{"compound": "BiRuS", "space_group": "Pbca", "system": "(010) surface", "method": "r²SCAN", "valence band maximum below the vacuum level [eV]": 4.72}
{"compound": "rhombohedral BAsO3", "space_group": "R3", "method": "r²SCAN+rVV10", "interlayer slip barrier per unit area [meV/Å^2]": 6.61, "interlayer sliding barrier (at the harder gap if there are two) [meV/Å^2]": 6.61}